Hf₂TiO₆ (C2/m) by r²SCAN → magnetic moment 0.00 μB/atom
Mg2Zn5O7 (Cc) by HSE06 → magnetic moment 0.00 μB/atom
TiW₂N₄ (Pnnm) by r²SCAN → magnetic moment 0.00 μB/atom
ZrBi₂ (Pnnm) by r2SCAN+rVV10 → magnetic moment 0.00 μB/atom
TaMoSb₃S₄ (P1̄) by r2SCAN+D4 → magnetic moment 0.00 μB/atom
CuZn₆Be₆GeS₁₄ (R3) by r2SCANh → magnetic moment 0.00 μB/atom
TlBi₇Sc₈(BO₃)₁₆ (R3̄) by r2SCANh → magnetic moment 0.00 μB/atom
PtRhSbTe₃ (P2₁) by r2SCAN+rVV10 → magnetic moment 0.00 μB/atom
Na₃As (P6₃cm) by r2SCAN+rVV10 → magnetic moment 0.00 μB/atom
Hf₁₆Ta₂CdGa₄C₁₂Bi₄ (P2/m) by r2SCAN+rVV10 → magnetic moment 0.00 μB/atom
SrLaCdSbO₆ (Pc) by HSEsol → magnetic moment 0.00 μB/atom
ScTi₂VO₆ (R3) by r²SCAN → magnetic moment 0.00 μB/atom
Hf(CN₂)₂ (P2₁/c) by r²SCAN → magnetic moment 0.00 μB/atom
Cs₈Sn₇TeI₈O₄₈ (C2) by r²SCAN → magnetic moment 0.00 μB/atom
HfSnO₄ (Amm2) by r²SCAN → magnetic moment 0.00 μB/atom
W₃NiGa₂C (Fd3̄m) by PBEsol → magnetic moment 0.00 μB/atom
Be₂SnSiAs₄ (I4̄) by r²SCAN → magnetic moment 0.00 μB/atom
2H delafossite AgAlO₂ by PBEsol → magnetic moment 0.00 μB/atom
AgBiP2S6 (P21) by r2SCAN+rVV10 → magnetic moment 0.00 μB/atom
MgTiN₂ (Pmc2₁) by r²SCAN → magnetic moment 0.00 μB/atom
ScV₃O₉ (C2/c) by r²SCAN → magnetic moment 0.00 μB/atom
NaCa5Nb6O19 (Cmc21) by r²SCAN → magnetic moment 0.00 μB/atom
Hf₄Si₃As₅ (Pmm2) by r²SCAN → magnetic moment 0.00 μB/atom
Ni₆In₂O₉ (R3̄) by r2SCAN+U → magnetic moment 0.00 μB/atom
Fe3Co7 (R-3m) by r²SCAN → magnetic moment 2.20 μB/atom
GaO (Pnnm) by r²SCAN → magnetic moment 0.00 μB/atom
Cs₂PbO₃ (Cmcm) by HSEsol → magnetic moment 0.00 μB/atom
RuPt₈ (P3̄1m) by r²SCAN → magnetic moment 0.54 μB/atom
Ta4Rh9Pt7 (Pmm2) by r²SCAN → magnetic moment 0.00 μB/atom
LiMgCd₂InS₅ (Pm) by r2SCAN+rVV10 → magnetic moment 0.00 μB/atom
NbV₄O₄ (C2/m) by r²SCAN → magnetic moment 0.00 μB/atom
Li4Au (I4/m) by r2SCAN+rVV10 → magnetic moment 0.00 μB/atom